DFT results

ZrO2 (P42/nmc), interstitial Mn by r2SCAN (remark: a lower state may be missing; this charge state isn't settled) → Mn site-projected magnetic moment inside the PAW augmentation sphere, defect charge +7 2.34 Bohr magnetons, Mn site-projected magnetic moment inside the PAW augmentation sphere, defect charge +6 2.71 Bohr magnetons, Mn site-projected magnetic moment inside the PAW augmentation sphere, defect charge +4 2.67 Bohr magnetons, Mn site-projected magnetic moment inside the PAW augmentation sphere, defect charge +3 1.85 Bohr magnetons, Mn site-projected magnetic moment inside the PAW augmentation sphere, defect charge +1 3.75 Bohr magnetons, Mn site-projected magnetic moment inside the PAW augmentation sphere, defect charge 0 3.14 Bohr magnetons
sinoite (Si2ON2), Mn_i by r2SCAN (remark: a lower state may be missing) → Mn site-projected magnetic moment inside the PAW augmentation sphere, defect charge -1 3.66 Bohr magnetons, Mn site-projected magnetic moment inside the PAW augmentation sphere, defect charge -2 1.58 Bohr magnetons